First-principles data

| compound | symmetry | functional | result |
|---|---|---|---|
| Sc3Mg2Cu | P4/mmm | r2SCAN | bare plasma frequency ω_pl 3.82 eV; RMS Fermi velocity 4.45 ×10⁵ m/s; λ × ρ_0 15.5 ×10⁻¹⁶ Ω m²; plasma frequency along the direction where it is lowest 3.26 eV; maximum plasma frequency 4.07 eV; ρ_0λ along the best axis 14.2 ×10⁻¹⁶ Ω m² |
| tantalum manganese aluminum carbide (Ta₃MnAl₂C) | Fd3̄m | r2SCAN | DOS at E_F 0.28 per eV per atom |
| magnesium cadmium gallium sulfide (MgCdGa₄S₈) | P4̄ | r2SCAN | energy above hull (E_hull) 4 meV/atom; cohesive energy 3.66 eV/atom; mass per unit volume 3.53 g/cm^3 |
| Sc-Ti-Zn-Ga compound ScTiZnGa | F4̄3m | r2SCAN | average QTAIM atomic volume of Sc 11.5 Å^3; average QTAIM atomic volume of Ti 13.4 Å^3; average QTAIM atomic volume of Zn 20.0 Å^3; average QTAIM atomic volume of Ga 23.2 Å^3 |